Within a collision-limit estimate on ωB97M(2)//PBE0-D3(BJ) with Lindemann falloff, the gas-phase reaction AlH(CH3)I → Al(CH3)I + H (remark: not checked against measurements) is found to have a decadic logarithm of the maximum rate coefficient in s⁻¹ at 300 °C in 100 Pa of N2 of -15.6.

Within B3LYP-D4/C-PCM with no outer waters, [Hf(C3H2O4)(OH)3(H2O)]− in water (distorted octahedral, singlet, ligand bound by 2 carboxyl O; ligand, in any protonation state: malonate) is found to have a harmonic wavenumber of the highest-frequency mode of 3848 cm⁻¹.

Within PBE0-D3(BJ)//ωB97X-D3(BJ), the gas-phase electron-impact dissociative ionization Zr(SiH3)Cl3 + e⁻ → Zr(SiH3)Cl2⁺ (rearranged) + Cl + 2e⁻ (remark: not checked against measurements) is found to have an Eth (thermochemical, 0 K) of 12.13 eV.

An O atom (of a hydroxyl; neighbours Ga at 1.95 Å (which has 3 O), In at 2.14 Å (6 O); H at 1.008 Å; 1.01 Å from the defect) at interstitial H (charge -1; as a hydroxyl; nearest metals Ga at 2.4 Å, In at 2.5 Å, Ga at 2.8 Å, Ga at 2.9 Å and In at 3.0 Å) in In-Ga-Zn oxide (amorphous, 1:2:1 metal atomic ratio) was studied in LAK on r2SCAN geometries (remark: such values missed their lab check; a learned potential made the glass; it may ionize in a larger cell; metals trap two of the electrons, and in HSE06 such forms are almost never as stable as charge +1; includes a lasting rearrangement of the glass), where its electric quadrupole coupling constant C_Q of the O-17 nucleus equals 3.64 MHz and its quadrupolar asymmetry equals 0.77.

Within r2SCAN-D4/SMD//B3LYP-D4 with 12 explicit outer waters, the formation of [Ru(CH3O3S)(H2O)5]²⁺ from [Ru(H2O)6]³⁺ and CH3O3S⁻ in aqueous solution with release of H2O (ligand, in any protonation state: methanesulfonate) (remark: the same calculation in ωB97M-V/SMD missed its lab check; the method's mean absolute error on like measurements is 1.9 log units) is found to have a common logarithm of the equilibrium binding constant at 25 °C of 0.6.

Within r2SCAN, an In atom (neighbours O at 2.01, 2.03, 2.05, 2.27 and 2.31 Å; nearest metal Ga at 3.00 Å; 5.1 Å from the defect) at an O vacancy (charge +1; the missing O was bonded to 3 Ga; nearest metals Ga at 1.8 Å, Ga at 2.0 Å, Ga at 2.2 Å, In at 3.3 Å and Ga at 3.4 Å) in amorphous In-Ga-O with In:Ga = 1:2 (remark: not checked against measurements; a learned potential made the glass; this method's Ga and In couplings were 30 to 70% too small in two measured radicals; the isotropic part lacks core polarization; this form is never the stable one in HSE06) is found to have a ¹¹⁵In isotropic hyperfine coupling constant of 50.3 MHz, a smallest-magnitude principal value of the ¹¹⁵In hyperfine tensor of 47.9 MHz, a principal ¹¹⁵In hyperfine coupling constant of intermediate magnitude of 48.3 MHz and a strongest principal hyperfine coupling to the indium-115 nucleus of 54.7 MHz.

The reaction O-H* + Ru(EtCp)2 → O-Ru(EtCp)* + EtCpH (Ru(EtCp)2 = bis(ethylcyclopentadienyl)ruthenium) at a full inhibitor layer of bis(dimethylamino)dimethylsilane (bound by SiMe2(NMe2)2 + H* → SiC4H12N* + C2H7N; 1.7 per nm²) on a-HfO2 with a surface OH coverage of 6.7 per nm² (1.19 nm² slab cell, gas phase at 10 Pa) was studied in transition-state theory on ωB97M-V//r2SCAN+rVV10 (remark: not checked against measurements; a surface atom is drawn up, over an unknown barrier; an unconfirmed saddle; one patch of a glass that a learned potential made; with estimated vibrations), where its activation energy for reaction out of the adsorbed state from the Arrhenius equation at 250 °C equals 4.21 eV, its log10[k(250 °C)/s⁻¹] for the adsorbed precursor state reacting equals -28.1, its base-10 logarithm of the reverse rate coefficient in s⁻¹ at 250 °C equals 7.0 and its log10 of the reactive sticking probability at 250 °C equals -38.5.

bond cleavage in Si3H8* giving SiH3SiHSiH3* + H* on Si-terminated C54-TiSi2(111) after preadsorption of 10.3 Cl atoms nm⁻² (supercell area of 1.36 nm²) was studied in harmonic transition-state theory on RPBE//rev-vdW-DF2 (remark: the layer has a lower arrangement that the search missed; the surface itself rearranges; counts from the reactant's rearranged layer; the top may be too high, as its layer is in a higher form than the reactant's; may include a further rebuilding of the surface), where its log10 of the reactive sticking coefficient at 300 °C, neglecting site blocking by the layer equals -32.4.

the gas-phase reaction WBr6 → WBr5 + Br was studied in ωB97M-V//PBE0-D3(BJ) (remark: unsure, as CCSD(T) disagrees; spin-orbit coupling is treated only roughly), where its reaction enthalpy for bond cleavage at 298 K equals 88.9 kJ/mol, its Gibbs free energy of reaction at 298 K and 1 bar equals 43 kJ/mol, its Gibbs free energy of reaction at 500 K and 1 bar equals 11 kJ/mol and its Gibbs free energy of reaction at 700 K and 1 bar equals -20 kJ/mol.

gaseous GaO2 (name: gallium dioxide) was studied in binary-encounter-Bethe (BEB) theory on Hartree-Fock orbitals with an ωB97M-V threshold (remark: not checked against measurements), where its total electron impact ionisation cross-section at 12 eV equals 0.0792 Å², its total electron impact ionisation cross-section at 15 eV equals 0.582 Å², its total electron impact ionisation cross-section at 20 eV equals 1.62 Å², its total electron impact ionisation cross-section at 30 eV equals 3.19 Å², its total electron impact ionisation cross-section at 50 eV equals 4.75 Å² and its total electron impact ionisation cross-section at 70 eV equals 5.32 Å².

Within RPBE on r2SCAN geometries, a substitutional Ru atom in Mo (molybdenum) (Im-3m, cubic) (remark: not checked against measurements) is found to have an E_sol(Ru) vs. bulk Ru of 0.59 eV.

A C atom (bonded to 3 H and O) of intact adsorbed MeOH on bare W(110) (coverage 0.88 per nm²) was studied in PBEsol ΔSCF on r2SCAN+rVV10 geometries (remark: not checked against measurements), where its core-level C 1s binding-energy shift (relative to C bonded to 3 H and O in gaseous MeOH, after adding the adsorbate-free surface's work function) equals -1.12 eV.

Within PBEsol, randomly distributed Al vacancies in Al4Ca (I4/mmm, tetragonal) (6.0 defects per 100 lattice sites, i.e. 8% of the Al sublattice) (remark: the lattice partly rebuilt itself on relaxing; a cell changed shape, which a film might not allow) is found to have a crystallographic density Dx of 2.38 g cm⁻³ and a relative volume difference from the pristine crystal with the same number of sites (uncertain by 0.5 percentage points or more) of -5.9 %.

Within PBEsol, the [1-10] asymmetric tilt grain boundary Σ11 (995)//(-3 -3 13) of fcc iridium (remark: not checked against measurements) is found to have a separation work of 5.04 J/m2.

Within r2SCAN, Cl on the Al site at the Σ3 (112)[1-10] symmetric tilt grain boundary of CsCl-type NiAl (4.98 solute atoms/nm²) (remark: the solute changed the boundary's structure) is found to have a d_min(Cl-Ni) of 2.23 Å, a d_min(Cl-Al) of 2.35 Å, a Bader charge on the chlorine solute of -0.88 e and a dilation normal to the GB plane relative to the clean GB of 0.43 Å.

Within r2SCAN, vacancy-mediated Cr diffusion in CuAl2 (copper dialuminide) (I4/mcm, tetragonal) (occupying the Al lattice site, associated with a missing Al atom) (remark: not checked against measurements) is found to have an Eb(solute–vacancy), with Eb > 0 for attraction of 0.40 eV.